[r²SCAN+SOC] Sc2Pd2Ge in C2/c: mean density of states in a window of roughly ±0.4 eV centred on EF = 0.499 states/eV per atom